First-principles data

Formula; System; Functional; Remark; Substitution energy [eV]
scheelite-type CaMoO4; vanadium substituting for calcium, 1 out of 8; optB88-vdW; doubtful: it includes the strain energy of another functional's geometry; 4.73